Simulation summary

rev-vdW-DF2 run on rhombohedral Ga2Ag2Se3Te [No. 160] (remark: doubtful: it includes the strain energy of another functional's geometry) finished: E_form = 0.0 eV/atom
r2SCAN meta-GGA run on ScAlO3 [Pm-3m] finished: E_form = -3.2 eV/atom
PET-OMAD-S (machine-learned potential) run on ScNb2B6 [P6/mmm] finished: E_form = -0.9 eV/atom
DFT (PBEsol) run on cubic Mn4TiSc [No. 216] finished: E_form = -0.2 eV/atom
MS0 run on orthorhombic Al3InP2As2 [No. 38] finished: E_form = -0.6 eV/atom
PET-OMat-S (machine-learned potential) run on tetragonal MnAu2GeSe4 [No. 121] finished: E_form = -0.2 eV/atom
DFT (PBEsol) run on trigonal Al6GaInN8 [No. 156] finished: E_form = -1.1 eV/atom
DFT (PBEsol) run on monoclinic Pb4SrBaTe6 [No. 12] finished: E_form = -0.8 eV/atom
PET-OMat-S (machine-learned potential) run on orthorhombic Mo2N [No. 59] finished: E_form = -0.3 eV/atom [experiment: Mo2N (phase not stated): formation enthalpy -19.5 kcal/mol (298.15 K, combustion calorimetry)]
r2SCAN meta-GGA run on orthorhombic Al5Mo3 [No. 65] finished: E_form = -0.2 eV/atom
PET-MAD-S 1.6 (machine-learned potential) run on rhombohedral Bi2Ag3Rb2Fr [No. 166] finished: E_form = -0.3 eV/atom
r2SCAN+rVV10 run on trigonal Zr3S2Se3Te [No. 156] finished: E_form = -1.6 eV/atom